Simulation summary

| crystal | space group | experimental value | functional | remark | result |
|---|---|---|---|---|---|
| ZnPbSe2 | R3m, #160 | - | TASK | - | electron effective mass 0.50 m0 |
| rutile (TiO2) | - | highest zone-centre phonon = 826 cm⁻¹ (rutile, single crystal, B2g mode) | MACE-MPA-0 (machine-learned potential) | without LO-TO splitting | ω_max(Γ) 761 cm^-1 |
| 4H-Ge | P63/mmc | Ge (Fd-3m): shear modulus = 54.8 GPa, Young's modulus = 131.6 GPa (isotropic aggregate from single-crystal elastic constants) | GGA-PBE | - | GH 42.24 GPa; Young's modulus (Voigt–Reuss–Hill average) 102.7 GPa; C11 119.1 GPa; C12 28.97 GPa; C13 28.46 GPa; C33 133.2 GPa |
| Ni2PdPt | R3m, #160 | - | MACE-MPA-0 (machine-learned potential) | - | bulk elastic modulus 202 GPa |